Computed values

formula & space group & functional & elastic shear modulus [GPa] & modulus of elasticity in tension [GPa] & Poisson's ratio (μ) & D$_{calc}$ [g/cm3] & bulk modulus B [GPa] & Ranganathan–Ostoja-Starzewski anisotropy index \\
\hline
Sr$_2$Zn$_3$In$_6$ & P-62m & r²SCAN & 26.4 & 66.9 & 0.27 & 6.32 & 47.6 & 0.60 \\
blödite-type Na$_2$Zn(SO$_4$)$_2$·4H$_2$O & - & r²SCAN & 21.9 & 55.3 & 0.27 & 2.55 & 39.2 & 0.29 \\